Simulation summary

Calculations on monoclinic ordered Li₂Ga₂AlSn₀.₅Ge₀.₅ in Cm, monoclinic with DFT (PBEsol) yield an average volume per atom of 18.4 Å^3/atom. With DFT-LDA, we obtain for MnInV2O8 in C2/m (remark: doubtful: the cell and its end members may not have kept one structure) an enthalpy of mixing ΔH_mix from the Cmcm end members MnVO₄ and InVO₄ of 19.19 meV/atom. In the lab, PbSiO3 (alamosite, P2/c) shows a formation enthalpy of -273.83 kcal/mol, or -2.3749 eV/atom. With r2SCAN meta-GGA, we obtain for PbSiO3 in Cm (remark: doubtful: it includes the strain energy of another functional's geometry) a formation energy from the elements of -2.01 eV/atom. With DFT (PBE), we obtain for the point defect Nb_Ta in hexagonal Al1 C2 Ta1 Ti2 in P6₃mc, hexagonal (x_Nb = 25%) an electronic density of states near the Fermi level (within about 0.4 eV) of 0.325 states/eV per atom.